DFT results

Crystal	Space group	System	Method	Remark	Result
Pt	Fm-3m, No. 225	C bound to a monovacancy, 5 Pt in the C coordination shell, counting the energy to form the vacancy, C chemical potential set by diamond	RPBE on rescaled r²SCAN geometries	not checked against measurements; run without spin, though r2SCAN would give the crystal moments	solution energy (without zero-point energy) 1.83 eV
AlRh	Pm-3m, No. 221	O at a vacancy trap on the Al sublattice, O coordination: 4 Al + 1 Rh, one Rh shifted from Rh site to Al site, includes vacancy creation, O source: H2O (H2 evolved), reference for removed Al: pure element	RPBE on rescaled r²SCAN geometries	not checked against measurements	solution energy (without zero-point energy) 4.52 eV; solution energy (with zero-point energy from r2SCAN) 4.29 eV
SiO2 (amorphous)	-	one CH4 molecule, energetically preferred site in one glass model, centered 3 Å from the nearest atom of the unperturbed network, closest approach H–O at 2.44 Å	r²SCAN on r²SCAN+rVV10 geometries	not checked against measurements; a learned potential made the glass	solution energy (from the free gas, negative if bound) 0.01 eV
AlRu	Pm-3m, No. 221	titanium substitutional on aluminum (Ti_Al), Δμ_i ≤ 0 and vacancy E_f ≥ 0 as the only bounds on the rich limits, no limits from other compounds	optB86b-vdW on r²SCAN geometries	not checked against measurements	solution energy (Ru-rich, Ti from bulk Ti) -1.88 eV; solution energy (Al-rich, Ti from bulk Ti) -0.62 eV
WN	Pm-3m, No. 221	nickel substitutional on nitrogen (Ni_N), Δμ_i ≤ 0 and vacancy E_f ≥ 0 as the only bounds on the rich limits, no limits from other compounds	PBEsol on r²SCAN geometries	not checked against measurements	solution energy (W-rich, Ni from bulk Ni) 1.87 eV; solution energy (N-rich, Ni from bulk Ni) 2.96 eV
TaSi2	P6_222, No. 180	silver substitutional on tantalum (Ag_Ta), Δμ_i ≤ 0 and vacancy E_f ≥ 0 as the only bounds on the rich limits, no limits from other compounds	RPBE on r²SCAN geometries	not checked against measurements	solution energy (Ta-rich, Ag from bulk Ag) 3.74 eV; solution energy (Si-rich, Ag from bulk Ag) 2.41 eV
Co	Fm-3m, No. 225	interstitial oxygen atom (O_i), FM order, most stable configuration, 6 Co around O, O from H2O decomposition with H2 evolution	RPBE	this method missed its lab check on heats of solution	solution energy (without zero-point energy) 2.52 eV; solution energy (with zero-point energy) 2.31 eV
single La atom inserted into an amorphous SiN:H network with 20 at.% H	-	in charge state +3, E_F = (E_VBM + E_CBM)/2, averaged over the most favourable site per cell	DD-PBE0 on r²SCAN geometries	not checked against measurements; the glass is a bond-switching model; the guest binds to a flaw of the glass in some cells	solution energy (against a free La atom) -4.83 eV
Ta4N5	#87	Ag incorporated on the N sublattice, the lowest of the inequivalent sites, rich limits set by the pure elements or spontaneous vacancies, ignoring other compounds	optB86b-vdW on r²SCAN geometries	not checked against measurements	solution energy (Ta-rich, Ag from bulk Ag) 2.70 eV; solution energy (N-rich, Ag from bulk Ag) 4.74 eV
NiSi	Pnma	Cu on Ni's site	PBEsol on r²SCAN geometries	not checked against measurements	solution energy (against bulk Cu and bulk Ni) 1.35 eV
TiSi2	Cmcm	H trapped at a vacancy of Si, the lowest of the inequivalent Si sites, H next to 3 Ti and 3 Si, including the vacancy's formation, H taken from H2 gas, removed Si referred to the pure element	PBEsol on rescaled r²SCAN geometries	not checked against measurements	solution energy (without zero-point energy) 0.99 eV; solution energy (with zero-point energy from r2SCAN) 1.00 eV
porous organosilicate glass (SiCOH) with a CH3:Si ratio of 2:3 (Si27C18O45H54 model)	-	one HCl molecule, energetically preferred site in one glass model, centered 2.91 Å from the nearest atom of the unperturbed network, closest approach H–O at 1.86 Å	rev-vdW-DF2 on r²SCAN+rVV10 geometries	not checked against measurements; the glass is a bond-switching model	solution energy (from the free gas, negative if bound) -0.45 eV